rhombohedral Rh1 Ru5 in R32, No. 155, (10-10) surface plane, 4.0 Å film
functional: vdW-DF-C09
WF: 4.4 eV

tetragonal Hf1 Ru3 Sc2 in P4/mmm, No. 123, (101) surface plane, 6.0 Å film
functional: r²SCAN
WF: 3.6 eV